First-principles data

When AlWO4 [C2/m] (at 600 K) is calculated with r2SCAN+U, the median velocity of phonons carrying heat along the best-conducting direction is 3.4 km/s and the median relaxation time of heat-carrying phonons along the highest-κ direction is 4.9 ps.